Simulation summary

Calculations on MnHf2 (space group I4/mmm, #139) with PET-OMat-S (machine-learned potential) (remark: without LO-TO splitting) yield a highest zone-center phonon of 188 cm⁻¹.
With MACE-MPA-0 (machine-learned potential), we obtain for ordered RuSi0.75Ge0.25 (space group R3, #146) (remark: without LO-TO splitting) a highest zone-center phonon of 416 cm⁻¹.